[rVV10] W2N3I3 (space group Pm), on the lattice of U2N3I3: mean distance to the closest neighbouring atom = 2.188 angstrom, d_avg (W site to first-shell neighbours) = 2.143 angstrom
[PBEsol] Ta2MnAu9 (space group P4/mmm) (remark: doubtful): mean distance to the closest neighbouring atom = 2.848 angstrom, c = 11.88 angstrom
[r2SCAN] GaAl3BP5 (space group R3m), +1% biaxial strain in the (10-10) plane, other dimensions held: mean distance to the closest neighbouring atom = 2.255 angstrom, distance from boron to the closest atom in its first coordination shell = 1.982 angstrom, longest B bond length in the first coordination shell = 1.982 angstrom
[r2SCAN] Sr2Zn4GeSi3 (space group P-4m2), +2% biaxial strain in the (001) plane, other dimensions held: mean distance to the closest neighbouring atom = 2.690 angstrom, distance from germanium to the closest atom in its first coordination shell = 2.607 angstrom, longest Ge bond length in the first coordination shell = 2.607 angstrom
[PBEsol] FeCoC (space group P2/m), spins up-up-down-down: mean distance to the closest neighbouring atom = 1.884 angstrom
[r2SCAN] Ga8P4As3Sb (space group P3m1), +2% uniaxial strain along [11-20], other dimensions held: mean distance to the closest neighbouring atom = 2.411 angstrom
[HSE06] M'-type YTaO4, +3.6% shear strain between [100] and [010]: mean distance to the closest neighbouring atom = 1.970 angstrom, distance from tantalum to the closest atom in its first coordination shell = 1.862 angstrom, longest Ta bond length in the first coordination shell = 2.229 angstrom
[PBEsol] FeCo2B (space group Pnma), +1% biaxial strain in the (100) plane, other dimensions held: mean distance to the closest neighbouring atom = 2.043 angstrom, distance from cobalt to the closest atom in its first coordination shell = 2.025 angstrom, longest Co bond length in the first coordination shell = 2.043 angstrom
[r2SCAN] Ca4N2HCl (space group R-3m), on the lattice of Sr4N2HCl: mean distance to the closest neighbouring atom = 2.676 angstrom, d_avg (Ca site to first-shell neighbours) = 2.688 angstrom
[PBEsol] V3WFe2 (space group P4/mmm), on the lattice of Ta3WFe2 (remark: doubtful): mean distance to the closest neighbouring atom = 2.679 angstrom, average of the 14 shortest interatomic distances from the V site = 2.863 angstrom
[r2SCAN] Ir3Pt4Cu (space group P4/mmm), on the lattice of Co3Pt4Cu: mean distance to the closest neighbouring atom = 2.630 angstrom, average of the 12 shortest interatomic distances from the Ir site = 2.686 angstrom
[HSE06] CaSi2O5 (space group C2/c), on the lattice of CaGe2O5: mean distance to the closest neighbouring atom = 1.784 angstrom, d_avg (Si site to first-shell neighbours) = 1.789 angstrom
[r2SCAN] Ag3GeF7 (space group R3m), on the lattice of Ag3TiF7: mean distance to the closest neighbouring atom = 2.039 angstrom, average of the 7 shortest interatomic distances from the Ge site = 1.906 angstrom
[r2SCAN] Y2O3 (space group Pbca), on the lattice of In2O3: mean distance to the closest neighbouring atom = 2.143 angstrom, average of the 6 shortest interatomic distances from the Y site = 2.205 angstrom
[HSE06] Ba2BiTaO6 (space group C2/m), +3% biaxial strain in the (010) plane, other dimensions held: mean distance to the closest neighbouring atom = 2.212 angstrom, distance from barium to the closest atom in its first coordination shell = 2.818 angstrom, longest Ba bond length in the first coordination shell = 2.953 angstrom
[PBEsol] Au3Sc3S3Te2Se (space group Cm), on the lattice of Au3In3S3Te2Se: mean distance to the closest neighbouring atom = 2.550 angstrom, average of the 4 shortest interatomic distances from the Sc site = 2.596 angstrom